Calculated properties

Compound & Symmetry & System & Functional & Result \\
\hline
ordered W$_{0.5}$Mo$_{0.5}$Al(110) surface & P4mm, No. 99 & 9.1-Å-thick slab & PBEsol & WF 4.55 eV \\
Ti2ZnAl3 & P63/mmc & - & r²SCAN & volume per atom 15.5 Å³/atom \\
Zr$_3$RuFe$_2$ & P4/mmm, No. 123 & - & PBEsol+DMFT & maximum long-time d-shell magnetic moment in the paramagnetic phase 0.322 Bohr magnetons; maximum instantaneous local moment of a d shell 1.706 Bohr magnetons \\
Ca$_5$Zn$_2$Al & Fmmm, No. 69 & neutral antisite aluminum on the zinc sublattice, 32-atom cell, μ$_i$ = μ$_i$(pure element) & r²SCAN & formation energy 0.14 eV \\